Compound	Symmetry	System	Theory	Remark	Result
Ag2GaBS4	I-4	(110) surface, ending in S over AgGa and, on the other side, ending in S over AgB	r2SCAN meta-GGA	-	γ_avg 0.38 J/m2; mean direction-averaged surface stress (tensile positive) 0.8 N/m
apatite-type strontium fluorovanadate	-	O vacancy defect (Va_O), Wyckoff site 6h, x = 0.53, y = 0.13, z = 0.25	HSE06 hybrid DFT	further charges may be stable	double donor level (2+/+) above E_v 3.48 eV; double donor level (2+/+) below E_c 2.18 eV; donor level (+/0) above E_v 4.03 eV; donor level (+/0) below E_c 1.63 eV
Ga2Si2O7	P21/c	N on O's site, site 4e at 0.1 0.21 0.31	r2SCAN with HSE06 band edges	further charges may be stable	zero-phonon energy for electron capture at a centre of charge 0 2.93 eV; Franck–Condon relaxation energy on electron trapping by the 0 charge state 1.23 eV; mean phonon energy ħω for electron capture at q = 0 76 meV; lower limit of the Huang-Rhys parameter for electron capture at q = 0 16.2; classical CC-diagram barrier to nonradiative electron trapping by a defect of charge 0 0.58 eV; emission peak energy for radiative electron capture in charge state 0 1.69 eV
Cu2HgSiTe2Se2	C2	N dopant on a Se site (N_Se)	HSE06 hybrid DFT	-	acceptor level (0/-) above E_v 0.02 eV; acceptor level (0/-) below E_c 0.81 eV
Sc2HfP3	C2/m	(10-1) surface, ending in Sc2HfP3 over Sc2HfP3	r2SCAN meta-GGA	-	half the trace of the surface stress tensor (tensile positive) 2.0 N/m
K2NiF4-type strontium orthostannate	I4/mmm	paired Sn-on-Sr and Sr-on-Sn antisites, charge: 0	r2SCAN meta-GGA	-	antisite pair formation energy (nearby sites) 4.50 eV
(110) Rb3MnH5 surface	I4/mcm	terminated by half a plane of Rb2H2, with Rb beneath	r2SCAN meta-GGA	-	outward relaxation of surface Rb atoms relative to the slab center -0.29 Å; outward relaxation of surface H atoms relative to the slab center 0.06 Å
(110) Cu2GaBSe4 surface	I-4	CuBSe2-terminated, with Se beneath, from the bulk band edges	r2SCAN meta-GGA	-	conduction band minimum below the vacuum level 3.89 eV
FeCo0.733Si0.267	Pm-3m	random solid solution	r2SCAN meta-GGA	-	volume per atom 11.3 Å^3/atom
BaSrIr2Si2	P4mm	-	r2SCAN+rVV10	-	exfoliation energy normalised by in-plane area 45.1 meV/Å²; E_exfol/atom 126 meV/atom; monolayer density of states at the Fermi level 0.65 per eV per atom; electrostatic potential step across the monolayer 0.01 eV; net magnetic moment of the monolayer 0.48 μB per formula unit
SnGe7Te8	R3m	paired Ge-on-Sn and Sn-on-Ge antisites, charge: 0	r2SCAN+rVV10	-	antisite pair formation energy (nearby sites) -0.02 eV
(0001) Sr3Mg2Cu2Sb4 surface	P-3m1	Mg-terminated, with Sb beneath, from the bulk band edges	HSE06 hybrid DFT	-	conduction band minimum below the vacuum level 2.44 eV
alpha-manganese orthosilicate	-	-	r2SCAN+U	-	distance between the nearest silicon and oxygen atoms 1.62 Å; distance between the nearest manganese and oxygen atoms 2.13 Å
(010) MgIn2F4 surface	C2/c	terminated by 2 F, with 2 In beneath, from the bulk band edges	HSE06 hybrid DFT	-	IP 4.17 eV
SrMgF4	Cmc21	Sc on Mg's site	HSE06 hybrid DFT	-	donor level (+/0) above E_v 8.17 eV; donor level (+/0) below E_c 0.96 eV; acceptor level (0/-) above E_v 8.70 eV; acceptor level (0/-) below E_c 0.43 eV
PbNb3S6	P63/mcm	neutral Pb vacancy defect (Vac_Pb), Pb-rich limit	r2SCAN meta-GGA	-	unrelaxed formation energy E_f 1.50 eV; change in total magnetic moment 0.0 Bohr magnetons
(-111) fibrous red phosphorus surface	P-1	terminated by 12 P, with P beneath, from the bulk band edges	HSE06 hybrid DFT	-	IP 5.98 eV
orthorhombic silver indium sulfide	-	interstitial S (S_i)	HSE06 hybrid DFT	-	donor level (+/0) above E_v 0.29 eV; donor level (+/0) below E_c 1.32 eV
Sr0.762Ca2.238SnO	Pm-3m	random solid solution	r2SCAN+rVV10	-	mean nearest-neighbor Sr–O bond distance 2.52 Å; mean nearest-neighbor Ca–O bond distance 2.42 Å
Cu2TiTe3	C2/m	interstitial Cu (Cu_i), defect formation energy minimized over growth conditions	r2SCAN with HSE06 band edges	-	midgap formation energy 0.59 eV
(110) Hg3ZnS4 surface	P-43m	HgZnS2-terminated, with S beneath, from the bulk band edges	r2SCAN+rVV10	-	conduction band minimum below the vacuum level 5.50 eV
(011) AgScSnS4 surface	Imma	terminated by half a plane of Sn, with Ag beneath	r2SCAN meta-GGA	-	surface energy σ 0.56 J/m2
(11-21) ThNiIn surface	P-62m	NiIn-terminated, with Th beneath	r2SCAN meta-GGA	-	work function Φ 3.91 eV
(112) KPdPS4 surface	P42/mnm	terminated by half a plane of P, with S beneath	r2SCAN+rVV10	-	outward relaxation of surface P atoms relative to the slab center -0.59 Å